Simulation summary

## 4H-SiC(0001), with one H on each top Si atom, etch step (*C)3Si• + HF(g) → (*C)3SiF + H(g) (the dangling bond taking F from HF), 0.98 nm² cell
HSE06-D3(BJ)//r2SCAN+rVV10 with a CCSD(T) cluster correction results
remark: this method missed its lab check on barriers; a lower path may exist; on the hexagonally stacked one of this polytype's two terraces; semilocal DFT tends to lower or remove radicals' barriers
activation barrier (from the adsorbed state): 1.12 eV
transition-state energy (relative to the separated reactants): 1.02 eV

## clean (110) surface of InP, reaction H2 → H* + H* (dissociative adsorption), slab model with a 1.47 nm² lateral cell
HSE06-D3(BJ)//r2SCAN+rVV10 results
remark: r2SCAN+rVV10 missed its lab check on barriers
activation barrier (from the adsorbed state): 1.51 eV
transition-state energy (relative to the separated reactants): 1.39 eV
reverse barrier: 1.30 eV
overall barrier (largest rise from any state to a later one): 1.51 eV

## hydroxylated α-cristobalite SiO2(101) (single silanols, 4.9 OH/nm²), reaction O-H* + BCl3 + pyridine → O-BCl2* + pyridine·HCl (first ligand exchange), simulation box cross-sectional area: 1.63 nm2
HSE06-D3(BJ)//r2SCAN+rVV10 results
remark: r2SCAN+rVV10 missed its lab check on barriers; a higher saddle may lie on the way; the saddle covers only a later part of the step
activation barrier (from the start of the path): 0.16 eV
transition-state energy (relative to the separated reactants): -2.63 eV
overall barrier (largest rise from any state to a later one, desorption included): 1.60 eV

## a-In2O3, reaction In-O + NH3 → In-NH2 + H-O of one molecule with one In-O bond, one representative scissile bond (2.16 Å), attacked In centre bound to 6 O, leaving-group O bound to 4 In at 100°, 110° and 127° to the scissile bond
r2SCAN+rVV10 results
remark: barely checked against measurements; a learned potential made the glass; other bonds change too; probably about 0.2 eV too low, to judge by coupled cluster on molecules; the search is unsure in glasses with a metal; includes the molecule's move from another atom, where it may react more easily
activation barrier (from the molecule's lowest state beside the bond): 0.50 eV

## adsorbate-free, SrO-terminated (001) slab of tetragonal SrTiO3, etch step CF4(g) → CF3 (on 1 O and 1 Sr) + F (on 4 Sr and 1 Ti), with the surface's Ti-O, Sr-O and Sr-O parted (CF4 breaking its C-F bond), periodic surface cell, 1.21 nm² in area
HSE06-D3(BJ)//r2SCAN+rVV10 results
remark: not checked against measurements
activation barrier (from the adsorbed state): 1.80 eV
transition-state energy (relative to the separated reactants): 1.53 eV
reverse barrier: 4.77 eV
overall barrier (largest rise from any state to a later one): 1.80 eV

## amorphous AlF3, ligand transfer F* + TiCl4 → Cl* + TiFCl3, which hands Cl to a top Al atom (originally bonded to 5 F), periodic surface cell, 1.39 nm² in area
HSE06-D3(BJ)//r2SCAN+rVV10 results
remark: r2SCAN+rVV10 missed its lab check on barriers; a lower path may exist; one site of one small amorphous model; the barrier may be largely the molecule's release from another site
activation barrier (from the adsorbed state): 0.78 eV
transition-state energy (relative to the separated reactants): -0.08 eV
reverse barrier (from the adsorbed products): 0.81 eV
overall barrier (largest rise from any state to a later one, desorption included): 0.97 eV

## ZnF2 surface with (110) orientation, ligand transfer F* + SiCl(CH3)3 → Cl* + SiF(CH3)3, which hands Cl to a top Zn atom (originally bonded to 5 F), periodic surface cell, 1.65 nm² in area
HSE06-D3(BJ)//r2SCAN+rVV10 results
remark: r2SCAN+rVV10 missed its lab check on barriers
activation barrier (from the adsorbed state): 0.92 eV
transition-state energy (relative to the separated reactants): -0.11 eV
reverse barrier (from the adsorbed products): 1.03 eV

## a-Y2Si2O7, reaction Si-O + HF → Si-F + H-O of one molecule with one Si-O bond, representative scissile bond of 1.64 Å, attacked Si center 4-fold coordinated by O, departing O 2-fold by Si with a bond angle of 134°
rev-vdW-DF2 on r2SCAN+rVV10 geometries results
remark: barely checked against measurements; a learned potential made the glass; other bonds change too; probably about 0.2 eV too low, to judge by coupled cluster on molecules; the search is unsure in glasses with a metal; includes the molecule's move from another atom, where it may react more easily; leaves out any barrier to the bond's final parting
activation barrier (from the molecule's lowest state beside the bond): 0.10 eV

## hydroxylated monoclinic HfO2(-111) with 2.3 terminal and 2.3 bridging OH/nm², reaction Fe(CO)5 → Fe(CO)4* + CO (neutral ligand's displacement), slab model with a 1.31 nm² lateral cell
rev-vdW-DF2//r2SCAN+rVV10 results
remark: not checked against measurements
activation barrier (from the adsorbed state): 1.30 eV
transition-state energy (relative to the separated reactants): 0.67 eV
reverse barrier (from the adsorbed products): 0.42 eV
overall barrier (largest rise from any state to a later one, desorption included): 1.40 eV

## fluorinated w-ZnO(10-10) (11.9 F/nm²), ligand transfer F* + Al(CH3)2(OCH3) → OCH3* + AlF(CH3)2, which hands OCH3 to a top Zn atom (originally bonded to 4 F and 1 O), periodic surface cell, 1.34 nm² in area
rev-vdW-DF2//r2SCAN+rVV10 results
remark: r2SCAN+rVV10 missed its lab check on barriers; a higher saddle may lie on the way; a lower path may exist; the surface is metastable, as it has a lower form
activation barrier (from the adsorbed state): 1.64 eV
transition-state energy (relative to the separated reactants): -0.44 eV

## (110) surface of germanium with every outermost atom terminated by a single fluorine atom, etch step (*Ge)GeF3 + *Ge-F → *Ge + *Ge + GeF4(g) (GeF4 leaving, with a neighbour's F; once the site has reacted with 2 F2), simulation box with 1.36 nm² in-plane area
rev-vdW-DF2//r2SCAN+rVV10 results
remark: r2SCAN+rVV10 missed its lab check on barriers
activation barrier: 0.78 eV

## C(111):H diamond surface, one H per top C atom, etch step (*C)3CH + Cl(g) → (*C)3C• + HCl(g) (Cl• taking H), periodic surface cell, 0.88 nm² in area
rev-vdW-DF2//r2SCAN+rVV10 results
remark: r2SCAN+rVV10 missed its lab check on barriers; no saddle was found; semilocal DFT tends to lower or remove radicals' barriers; the gas has taken charge in one state, which semilocal DFT tends to put too low
activation barrier (from the adsorbed state): 1.16 eV

## bare Si(111)-(2×2) with adatoms and rest atoms, etch step CCl4(g) → CCl3 (on 1 Si) + Cl (on 1 Si) (CCl4 breaking its C-Cl bond), periodic surface cell, 1.54 nm² in area
HSE06-D3(BJ)//r2SCAN+rVV10 results
remark: not checked against measurements
activation barrier (from the adsorbed state): 0.43 eV
transition-state energy (relative to the separated reactants): -0.28 eV
reverse barrier: 3.61 eV
overall barrier (largest rise from any state to a later one): 0.43 eV

## Nb(110) clean surface, reaction WCl5 → WCl4* + Cl* (dissociative adsorption), slab model with a 1.23 nm² lateral cell
RPBE//r2SCAN+rVV10 results
remark: r2SCAN+rVV10 missed its lab check on barriers
activation barrier (from the adsorbed state): 0.07 eV
transition-state energy (relative to the separated reactants): -4.84 eV

## amorphous HfOF2, ligand transfer F* + HCl → Cl* + HF, which hands Cl to a top Hf atom (originally bonded to 6 F), periodic surface cell, 1.39 nm² in area
HSE06-D3(BJ)//r2SCAN+rVV10 results
remark: r2SCAN+rVV10 missed its lab check on barriers; one site of one small amorphous model; the barrier may be largely the molecule's release from another site
activation barrier (from the adsorbed state): 0.68 eV
transition-state energy (relative to the separated reactants): 0.15 eV
reverse barrier (from the adsorbed products): 0.21 eV
overall barrier (largest rise from any state to a later one, desorption included): 0.70 eV

## hydroxylated α-Al2O3(0001), with 15.3 bridging OH per nm², reaction O-AlMeCl* + N2O → O-AlCl(OMe)* + N2 (oxidant's insertion; following O-H* + AlMe2Cl → O-AlMeCl* + CH4; the grafted Al is bonded to one O and two OH of the surface), 1.37 nm² cell
HSE06-D3(BJ)//r2SCAN+rVV10 results
remark: not checked against measurements
activation barrier (from the adsorbed state): 2.00 eV
transition-state energy (relative to the separated reactants): 1.64 eV
reverse barrier (from the adsorbed products): 5.38 eV
overall barrier (largest rise from any state to a later one, desorption included): 2.00 eV

## a-SnO2, reaction Sn-O + H2O → Sn-OH + H-O of one molecule with one Sn-O bond, single 1.93 Å bond picked for low TS energy, attacked Sn 5-fold coordinated by O, leaving O 2-fold coordinated by Sn, bond angle at that O 128°
r2SCAN on r2SCAN+rVV10 geometries results
remark: barely checked against measurements; a learned potential made the glass; probably about 0.2 eV too low, to judge by coupled cluster on molecules; the search is unsure in glasses with a metal; next to no barrier is left with zero-point energy; the attacked bond doesn't fully break
activation barrier (from the molecule's lowest state beside the bond): 0.01 eV

## Ru(10-10) at a terrace loading of 1.1 Cl/nm², etch step *RuO2 + *Cl → RuO2Cl(g) (the Ru is an adatom, and takes Cl from the terrace), periodic surface cell, 0.92 nm² in area
rev-vdW-DF2//r2SCAN+rVV10 results
remark: not checked against measurements; its electronic state is in doubt; r2SCAN+rVV10's magnetism here may be an artefact
activation barrier: 0.53 eV
reverse barrier (from the adsorbed products): 0.06 eV

## 2×2 In adatom structure of clean InN(000-1), reaction Ga(CH3)3(g) → Ga(CH3)2* + CH3* (dissociative adsorption; Ga(CH3)2 goes to the N rest atom and CH3 to the In adatom) at an adatom and the nearest rest atom (bare In and bare N), slab model with a 1.30 nm² lateral cell
RPBE//r2SCAN+rVV10 results
remark: r2SCAN+rVV10 missed its lab check on barriers
activation barrier (from the adsorbed state): 0.02 eV
transition-state energy (relative to the separated reactants): -0.59 eV
reverse barrier: 1.36 eV

## a-ZnSnO3, reaction Zn-O + H2 → Zn-H + H-O of one molecule with one Zn-O bond, for one 2.07 Å Zn–O bond chosen for a low-energy transition state, attacked Zn bonded to 4 O, leaving O bonded to 3 Zn and 1 Sn at 97°, 111° and 125° to that bond
PBE0-D3(BJ) on r2SCAN+rVV10 geometries results
remark: barely checked against measurements; a learned potential made the glass; other bonds change too; probably about 0.2 eV too low, to judge by coupled cluster on molecules; the search is unsure in glasses with a metal; reducing the cations instead may be far more favourable
activation barrier (from the molecule's lowest state beside the bond): 0.37 eV

## PbF2 (β polymorph), (111) surface, ligand transfer F* + SiHCl(CH3)2 → Cl* + SiHF(CH3)2, which hands Cl to a top Pb atom (originally bonded to 7 F), periodic surface cell, 1.35 nm² in area
r2SCAN+rVV10 results
remark: this method missed its lab check on barriers
activation barrier (from the adsorbed state): 0.43 eV
transition-state energy (relative to the separated reactants): -0.05 eV

## bare Si0.5Ge0.5(100), with buckled dimers (p(2×2)), etch step (*Ge)(*GeF)(*Si)SiF → (*Ge)(*Si)SiF2 + *Ge (F moving from its neighbour; once the site has reacted with 1 F2), 1.22 nm² cell
r2SCAN+rVV10 results
remark: this method missed its lab check on barriers; one random arrangement of the alloy
activation barrier: 1.12 eV
reverse barrier: 1.02 eV

## otherwise H-covered Ge(110), reaction F* + H* → HF(g) (recombinative desorption) at two bonded surface atoms (Ge-F and Sn-H), 1.36 nm² cell
rev-vdW-DF2//r2SCAN+rVV10 results
remark: r2SCAN+rVV10 missed its lab check on barriers
activation barrier: 1.73 eV
reverse barrier (from the adsorbed products): 1.05 eV

## clean (100) surface of TiN, reaction W(CO)6 → W(CO)5* + CO* (dissociative adsorption), slab model with a 1.16 nm² lateral cell
r2SCAN+rVV10 results
remark: this method missed its lab check on barriers; a higher saddle may lie on the way; its electronic state is in doubt; the saddle covers only a later part of the step; the saddle may be that of another motion
activation barrier (from the start of the path): 0.05 eV
transition-state energy (relative to the separated reactants): -1.91 eV
overall barrier (largest rise from any state to a later one): 0.05 eV